Simulation summary

crystal, symmetry, case, observed, theory, result
Zn₂Sn₂AsP₃, "C2, No. 5", -, -, r2SCAN, LTC in the direction of easiest heat flow at 300 K from the phonon Boltzmann equation at the r2SCAN level 27.05 W/m·K
KNi₂CoO₆, "Cmcm, No. 63", "temperature: 300, mass of: Co, mass: 27.0", -, "Boltzmann equation in r2SCAN+U, with Co's mass set to 27", "relative coherence contribution to the lattice thermal conductivity at 300 K (BTE, r2SCAN+U, mass of one element modified) 1.05 %; proportion of heat-carrying phonon scattering caused by 4-phonon interactions at 300 K (Peierls-Boltzmann equation, r2SCAN with a Hubbard U correction, one element assigned a different mass) 9.8 %; phonon mean free path at 50% cumulative lattice thermal conductivity at 300 K (BTE, r2SCAN+U, one element's mass changed) 38.7 nm; a-axis lattice thermal conductivity at 300 K (BTE, r2SCAN+U, atomic mass of one element modified) 37.22 W/m·K; κ_lat,b(300 K) from r²SCAN+U BTE calculations with the mass of one atomic species changed 42.53 W/m·K; phonon thermal conductivity in the c direction at 300 K from the BTE with r2SCAN+U force constants and an artificial mass for one element 2.04 W/m·K"
Nd₂BiO₂(101) surface, "I4/mmm, No. 139", -, -, r2SCAN+rVV10, surface energy per unit area 0.97 J/m²
α-V₂O₅, -, -, band gap 2.2 eV (indirect), an optimally tuned hybrid, theoretical band gap 3.45 eV
Na₃HTe, "P6₃/mmc, No. 194", -, -, "AMSET without the carriers' screening of phonons (r2SCAN's bands fitted to HSE06's, with spin-orbit coupling)", "μp at 900 K from AMSET 0.0 cm2/V·s; (S²σ)_max for hole doping (AMSET, T = 900 K) 4.2 μW/(cm K²); AMSET thermopower at 900 K for 10¹⁹ cm⁻³ hole doping 666 μV/K; peak p-type ZT at 900 K with an assumed lattice thermal conductivity 0.35; μh (AMSET, 900 K, second-best axis) 0.0 cm2/V·s; Fröhlich scattering rate for holes in the pristine material at 900 K 1231.9 per ps"
LaSn3NbW3O16, P1, -, -, "an independent-particle absorption spectrum (r2SCAN, shifted to HSE06's gap)", theoretical absorption onset offset E_onset − Eg 0.11 eV; refractive-index anisotropy at 589 nm 0.118; real part of the complex refractive index at 589 nm 2.24
Sr₂AgSc₂Ge₂VO₁₂, "C2/c, No. 15", -, -, r2SCAN, formation enthalpy -2.67 eV/atom
Ru₂ZnIn₄Sn, "P4₂/m, No. 84", temperature: 300, -, r2SCAN, "LTC in the direction of easiest heat flow at 300 K from the phonon Boltzmann equation at the r2SCAN level 3.68 W/m·K; Tr(κL)/3 of the isotopically pure material at 300 K (BTE, r2SCAN functional) 3.53 W/m·K; four-phonon contribution to the total scattering rate of heat-carrying phonons at 300 K (BTE, r2SCAN) 5.8 %; cutoff MFP giving half of the total lattice thermal conductivity at 300 K by the BTE with the r2SCAN meta-GGA 59.5 nm; lattice contribution to the thermal conductivity along a at 300 K (Boltzmann transport, r2SCAN functional) 3.68 W/m·K; lattice thermal cond. κ_latt ∥ b (T = 300 K, r2SCAN, Boltzmann eq.) 3.68 W/m·K"
2H-BaNiO₃, "P6₃/mmc, No. 194", -, -, r2SCAN, bulk elastic modulus 99 GPa
LaCo₃O₆, "C2/m, No. 12", temperature: 300, -, Boltzmann equation in r2SCAN, "mean κ_lat at T = 300 K obtained by solving the phonon Boltzmann equation with r2SCAN force constants 29.49 W/m·K; r2SCAN phonon thermal conductivity κph in the direction of poorest heat conduction at 300 K 11.11 W/m·K; r2SCAN anisotropy ratio (max/min) of the lattice thermal conductivity κL at 300 K 3.9; mean relative phonon linewidth at 300 K (r2SCAN) 0.6 %; proportion of κL due to wave-like phonon tunnelling at 300 K (Boltzmann equation, r2SCAN) 1.17 %"
Os₃IrB₄(404̄1) surface, "P6̄m2, No. 187", -, -, r2SCAN, surface energy per unit area 3.11 J/m²
La₂CuScO₆, "P2₁/c, No. 14", -, -, r2SCAN+U, bulk elastic modulus 160 GPa
BiMnAlO₅, "Pbam, No. 55", -, -, r2SCAN+U, shear modulus 92 GPa; elastic modulus 237 GPa
CuAu3Ga4Al4, P-43m, -, -, r2SCAN, theoretical band gap 0.00 eV
CoPt2, Cmcm, -, -, r2SCAN, mean atomic volume 14.1 A^3/atom
Be₂GeS₄, "I4̄2m, No. 121", "temperature: 300, grain: 20", -, "Boltzmann equation in PET-MAD, on a structure that the potential relaxed and DFT didn't", "average κL at 300 K (MLIP, BTE) 26.17 W/m·K; lattice thermal conductivity (LTC) along the highest-LTC direction, MLFF-based BTE, 300 K 31.08 W/m·K; lattice thermal conductivity along the least conductive direction at 300 K (BTE, machine-learned potential) 23.71 W/m·K; lattice thermal conductivity anisotropy ratio κ_max/κ_min at 300 K (BTE, machine-learned potential) 1.31; orientation-averaged phonon thermal conductivity at 300 K excluding phonon-isotope scattering (BTE with MLIP force constants) 28.35 W/m·K; average phonon linewidth-to-frequency ratio at 300 K from the Boltzmann transport equation with a machine-learned interatomic potential 0.60 %"
TiNbS₄, "P3̄m1, No. 164", -, -, r2SCAN+rVV10, theoretical density 3.85 g/cm^3; E_compound − E_competing phases 21 meV per atom; cohesion energy 5.35 eV/atom; Fermi-level density of states 0.39 per eV per atom
VMoMn₂Si₂, "P6̄2m, No. 189", -, -, r2SCAN, magnetic moment 0.00 μB per atom
NaNiGa2, Cmcm, -, -, r2SCAN+rVV10, mean atomic volume 17.8 A^3/atom
BiCuTeSe, "R3m, No. 160", temperature: 300, -, r2SCAN, c-axis κ_lat at 300 K from first-principles Boltzmann transport (r²SCAN) 1.04 W/m·K
PbSnIr2O6, P63/m, -, -, HSE06, magnetic moment 0.00 μB per atom
RuCu₇H₆, "Fm3̄m, No. 225", -, -, r2SCAN, shear modulus 44 GPa; elastic modulus 121 GPa
RbBa3O2, Cmcm, (130) surface, -, r2SCAN, surface energy per unit area 0.12 J/m²
BiInSnGeTe₆, "P3̄, No. 147", -, -, r2SCAN+rVV10, magnetic moment 0.00 μB per atom